According to r2SCAN+rVV10, free-standing monolayer 1H-MoS<sub>2</sub> with three empty S columns encircling one ring and one adsorbed Cs atom (where the adatom comes to rest) has a Cs Bader charge of 0.88 e, an atomic moment of cesium by Hirshfeld analysis of 0.00 μB, a total magnetization of 1 μB, a shortest Cs–S interatomic distance of 3.64 Å and a shortest Cs–Mo interatomic distance of 4.02 Å.
According to LC-ωPBE, a Si dangling bond (backed by three O) near the interface of SiO2 on Si(001) (3.1 Å into the amorphous SiO2 from interface 1, total charge 0, reaction: Si• + HCl → Si-Cl + H) (remark: one path at one site in one model; not checked against measurements) has an energy of the reaction-path starting point relative to the neutral dangling bond and HCl at infinite separation of -0.03 eV, a transition-state energy relative to the isolated neutral dangling bond and gas-phase HCl of 0.69 eV, a final-state energy relative to the isolated neutral dangling bond and gas-phase HCl of -0.40 eV and a ΔE(∞), reactants and products each at infinite separation of -0.47 eV.
At the optB88-vdW//rev-vdW-DF2 level, the reaction Mo(CH2CHCH2)Cp(CO)2* → Mo(CH2CCH2)Cp(CO)2* + H* on Mo(321) precovered with 10.8 O per nm² (1.67 nm² cell) (remark: the same calculation in rev-vdW-DF2 missed its lab check on clean surfaces' barriers; the clean surface was searched harder than the layer; it binds differently on the clean surface) shows a ΔΔE_TS (covered − clean, each vs. gas phase) of 4.90 eV.
According to ωB97X-V, an intermediate of the gas-phase ligand exchange MoCl5 + Al(N(CH3)2)3 → Mo(N(CH3)2)Cl4 + Al(N(CH3)2)2Cl (doublet, with both the old and the new bonds) has an Al–Cl distance (bond formed in the reaction) of 2.25 Å and a Mayer bond order for the aluminum–chlorine bond established in the course of the reaction of 0.66.
According to rev-vdW-DF2, the band of the Ge-H stretch of GeH bonded to Ge and two Si (one mode per cell) at the reacting site after the step SiHCl3(g) → SiCl3* + H* (at the two atoms of one dimer (bare Ge and bare Ge)) on adsorbate-free Si(001)-(2x1) (2.4 nm² supercell) (remark: not checked against measurements; the product may have lower forms) has an out-of-plane IR intensity per cell of 14 km/mol.
According to optB88-vdW//rev-vdW-DF2, Ti(HCl)CpNCl2 adsorbed on N/Ti-terminated TiN(100) (remark: the same calculation in rev-vdW-DF2 missed its lab check; some starts fell apart, so it may be short-lived) has a formation energy referenced to solid Ti and gas-phase CH<sub>4</sub>, HCl, NH<sub>3</sub> and H<sub>2</sub> of -0.55 eV.
At the r2SCAN+rVV10 level, a gain peak (mostly the N-H stretch of hydrogen-bonded NH2 bonded to Hf and Si) in the infrared difference spectrum (after less before, reacting groups only, field normal to the surface, 20 cm-1 line width) of the step N-HfCl2(NH2)* + NH3 → N-HfCl(NH2)2* + HCl (earlier: HfCl4 binds at N-H and loses Cl as HCl, then NH3 replaces the grafted group's Cl with NH2, releasing HCl) on (0001) surface of β-Si<sub>3</sub>N<sub>4</sub> bearing 6.0 NH<sub>2</sub> and 6.0 NH per square nanometer (1.5 nm² supercell) (remark: not checked against measurements; the product may have lower forms) shows a height-matched single-line IR intensity gained per simulation cell of 13 km/mol.
According to r2SCAN+rVV10, the reaction S-S + NH3 → S-NH2 + H-S of one molecule with one S-S bond in amorphous-phase GeS<sub>2</sub> (bond length 2.02 Å at one typical site, S under attack bonded to 1 S and 1 Ge, leaving S to 1 S and 1 Ge, inclined 105° to the bond) (remark: a learned potential made the glass) has a zero-point energy correction to the pre-reaction complex energy (relative to the free gas and the empty glass) of 0.06 eV and a ZPE correction to ΔE<sub>rxn</sub> (relative to the separated gas molecule and glass) of 0.00 eV.
At the G0W0@ωB97X-D3(BJ)//ωB97X-D3(BJ) level, gaseous La(NEtMe)2(OH) (name: bis(ethylmethylamido)(hydroxo)lanthanum) (remark: not checked against measurements) shows an ionization energy of occupied level 7, counted from the highest, degenerate levels grouped of 12.3 eV, an ionization energy of occupied level 8, counted from the highest, degenerate levels grouped of 13.2 eV, an ionization energy of occupied level 9, counted from the highest, degenerate levels grouped of 14.1 eV, an ionization energy of occupied level 10, counted from the highest, degenerate levels grouped of 14.2 eV, an ionization energy of occupied level 11, counted from the highest, degenerate levels grouped of 14.4 eV and an ionization energy of occupied level 12, counted from the highest, degenerate levels grouped of 15.1 eV.
According to HISS, an iridium-for-titanium substitution in antiferrodistortive strontium titanium trioxide (net magnetization 1 μB (q = 0), 0 μB (q = -1)) (remark: depends on the cell's size; may include a distortion of the host itself; such values missed their lab check) has a lattice relaxation energy in charge state 0, starting from the relaxed structure of charge state -1 of 0.91 eV, a Huang–Rhys factor in charge state 0, starting from the geometry of charge state -1 of 19, a ħω_eff, charge state q = 0, along the 0/-1 configuration coordinate of 37 meV, a lattice relaxation energy in charge state -1, starting from the relaxed structure of charge state 0 of 0.90 eV, a Huang–Rhys factor in charge state -1, starting from the geometry of charge state 0 of 18 and a ħω_eff, charge state q = -1, along the 0/-1 configuration coordinate of 39 meV.
At the PBEsol at r2SCAN's lattice level, a nitrogen-for-oxygen substitution next to a titanium-for-gallium substitution in beta-gallium sesquioxide [C2/m] (charge state 0, occupying a 3-coordinated O site and a 6-coordinated Ga site, Cs point symmetry) shows a d(N–Ti) at the defect of 1.797 Å.
At the LAK ΔSCF on r2SCAN geometries level, an added F atom (bonded to 2 Hf at 2.17 to 2.24 Å and 1 W at 2.20 Å; 2.1 Å into the orthorhombic Hf0.5Zr0.5O2 from the electrode's outer plane that the polarization points towards) at F on O's site (2.1 Å into the orthorhombic Hf0.5Zr0.5O2 from the electrode's outer plane that the polarization points towards) in a stack of orthorhombic Hf0.5Zr0.5O2 between W(001) electrodes (remark: atoms' shifts narrowly missed their lab check; one small model of the interface; the oxide's binding energies are probably too high) shows a F 1s BE (vs. E<sub>F</sub>, calibrated to one measured line) of 686.35 eV.
According to DFT-HSE06, a hafnium-for-lanthanum substitution next to hydrogen at an interstitial site in hexagonal lanthanum sesquioxide (charge -1, spin 1/2, about Cs symmetry, nucleus: O with 4 La at 2.32 to 2.41 Å, 2.41 Å from the atom with the most spin, mean of 2 alike) (remark: a lower, rearranged state exists; the cell is far too small for this state) has a ¹⁷O principal hyperfine coupling constant (smallest in magnitude) of 1.47 MHz, an intermediate-magnitude principal value of the ¹⁷O hyperfine tensor of 1.62 MHz, a ¹⁷O principal hyperfine coupling constant (largest in magnitude) of -11.3 MHz and a core-polarisation term of the isotropic ¹⁷O HFCC of 3.08 MHz.
According to DFT-HSE06, Cl on O's site in amorphous In-Ga-Zn oxide (In:Ga:Zn = 2:3:1) (mean over sites) (remark: a learned potential made the glass; not checked against measurements; the sites that gave a value needn't be typical) has a Fermi level, counted upwards from the conduction band minimum, at which the ion takes two electrons and parts into a neutral O vacancy and a distant ion (charge +1) of 0.23 eV.
At the r2SCAN with a full core hole level, an O atom (neighbours In at 2.11 Å (which has 5 O), In at 2.17 Å (6 O), In at 2.26 Å (5 O), Zn at 2.27 Å (5 O)) in amorphous oxide of In and Zn in the atomic ratio 2:1 (quenched structure 5, no defects, broadening of 1 eV, energy axis shifted so the ZnO peak matches experiment) (remark: such values missed their lab check; a learned potential made the glass) shows an O K-edge absorption onset at a cross section of 0.25 Mb of 531.16 eV, a normalized first moment of the O K-edge XAS spectrum over 528–548 eV of 537.97 eV, a position of the 1st of 2 absorption peaks at the O K edge of 532.7 eV and an energy of the 2nd of 2 maxima in the oxygen K-edge X-ray absorption spectrum of 538.7 eV.
According to transition-state theory on PBEsol with r2SCAN+rVV10's prefactor, an isolated Nb atom adsorbed on the basal plane of single-layer 1T-HfS<sub>2</sub> (remark: the same calculation in r2SCAN+rVV10 missed its lab check on barriers) has a hopping rate per path in the easiest direction at 25 °C of 1e-11 s⁻¹, a hopping rate per path in the easiest direction at 100 °C of 6.1e-07 s⁻¹, a hopping rate per path in the easiest direction at 250 °C of 0.17 s⁻¹ and a hopping rate per path in the easiest direction at 400 °C of 180 s⁻¹.
According to PBEsol + non-self-consistent spin-orbit coupling on rescaled r2SCAN geometries, a freestanding 0.78 nm (111) film of AlOs [Pm-3m] (9 atomic layers, Al-terminated on both sides, T = 300 K, transport along [1-21]) (remark: not checked against measurements) has a G<sub>ball</sub>/W (ΔE<sub>F</sub> = -0.2 eV) of 7.13 G₀/nm, a G<sub>ball</sub>/W (ΔE<sub>F</sub> = -0.1 eV) of 7.16 G₀/nm, a G<sub>ball</sub>/W (ΔE<sub>F</sub> = +0.1 eV) of 6.93 G₀/nm and a G<sub>ball</sub>/W (ΔE<sub>F</sub> = +0.2 eV) of 5.58 G₀/nm.
According to DFT-HSE06, a fluorine-for-oxygen substitution next to a silicon-for-zirconium substitution in monoclinic zirconium(IV) oxide [P2<sub>1</sub>/c] (charge 0, spin 1/2, on the O site with 4 Zr at a mean 2.21 Å, about C1 symmetry, nucleus: O with 3 Zr at 2.08 to 2.18 Å, 2.67 Å from the atom with the most spin) (remark: this charge is never the stable one) has an a<sub>iso</sub>(¹⁷O) of -26.5 MHz, an axial component of the ¹⁷O hyperfine tensor, (A∥ − A<sub>iso</sub>)/2 of -3.73 MHz, a quadrupolar coupling constant χ of oxygen-17 of 0.88 MHz, an asymmetry parameter η of 0.57, a spin density integrated over the atom's Voronoi cell of 0.040 electrons and a s-projected spin magnetization within the atom's PAW sphere of 0.003 electrons.
According to harmonic transition-state theory on rev-vdW-DF2, the reaction Ru(CH2CHCHCH2)(PhEt)* → Ru(CH2CHCHCH2)* + PhEt* on Ru(0001) precovered with 7.5 CO per nm² (1.59 nm² cell, PhEt: ethylbenzene) (remark: this method missed its lab check on clean surfaces' barriers; may be too fast, as any rise to the separated fragments isn't counted) has a log10 of the unblocked reaction probability per gas-surface encounter at 300 °C (no blocking by the layer) of 0.0.
According to r2SCAN+rVV10, a vacancy of O at the 180° domain wall on (010) in polar orthorhombic (Pca21) HfO2 (with the tetragonal pattern kept and the polar layers in register, at -2% biaxial strain across the polar axis, charge +2, defect at (0.25, 0.75, 0.25) of the non-polar parent's cell, 3-fold O site, one defect per 52 Å² of wall, wall moving with oxygen staying in its cation tetrahedron) (remark: not checked against measurements; the periodic cell distorts the wall's potential step; the wall slides freely from some places; uncorrected for its images' field, which can attract the wall) has an E<sub>a</sub> for domain-wall motion past the defect (overall, easy direction) of 0.971 eV and an overall barrier to wall passage through the defect, higher-barrier direction of 1.011 eV.
According to optB88-vdW//rev-vdW-DF2, atomic Ir adsorbed on Ir(100) (remark: the same calculation in rev-vdW-DF2 missed its lab check) has an E<sub>form</sub> relative to bulk Ir of 0.74 eV.
According to optB86b-vdW on r2SCAN geometries, Mo dissolved in Al<sub>3</sub>Ni<sub>2</sub> [P-3m1] (chemical-potential range limited by precipitation of the pure elements or by vacancies forming spontaneously, without other compounds as competing phases) (remark: the same calculation in r2SCAN missed its lab check; this route is in doubt) has an activation energy for Ni-vacancy-mediated diffusion at equilibrium under Ni-rich conditions, referenced to the most stable site of 5.25 eV, an equilibrium activation energy for diffusion by the Al vacancy mechanism, relative to its most stable site (Ni-rich limit) of 2.69 eV, an equilibrium activation energy for diffusion by the Ni vacancy mechanism, relative to its most stable site (Al-rich limit) of 1.93 eV and an activation energy for Al-vacancy-mediated diffusion at equilibrium under Al-rich conditions, referenced to the most stable site of 4.52 eV.
According to DD-r2SCAN, a vanadium-for-aluminum substitution in 2H-aluminium nitride (net magnetization 1 μB (q = +1), 2 μB (q = 0)) (remark: such values missed their lab check) has a vertical emission energy for radiative electron capture at charge state +1 of 3.22 eV, an E<sub>abs</sub> for electron photoemission to the conduction band from q = 0 (vertical) of 4.96 eV, a vertical PL energy, valence band hole captured by the defect at q = 0 of 1.69 eV and a vertical valence-band-to-defect transition energy, initial charge +1 of 3.43 eV.
According to r2SCAN+rVV10//rev-vdW-DF2, HCHO(ad) → CH<sub>2</sub>(ad) + O(ad) on EtCp/Rh(111) (EtCp precoverage 1.9 × 10¹⁴ cm⁻²) (1.57 nm² surface supercell) (remark: the same calculation in rev-vdW-DF2 missed its lab check on clean surfaces' barriers; the slab's lower magnetic state isn't used; the clean surface's cell may differ in width) has a ΔΔE_TS (covered − clean, each vs. gas phase) of 0.11 eV.